First-principles data

Q: What does DFT-PBEsol give for diffusion of H along the (112̄3)[11̄00] symmetric tilt GB in hcp Ru (remark: the same calculation in r2SCAN missed its lab check)?
A: The interstitial H E_m ∥ [11̄00] is 0.32 eV and the interstitial H E_m ∥ [112̄2̄] is 0.58 eV.